According to r²SCAN, substitutional Sn on the Ni site at the Σ3 (112)[1-10] symmetric tilt grain boundary of CsCl-type NiAl (most stable site, solute coverage of 1 atom per 0.80 nm²) has a shortest Sn-Ni distance from the solute of 2.47 Å, a shortest Sn-Al distance from the solute of 2.63 Å and a Sn solute Voronoi volume of 14.0 Å³.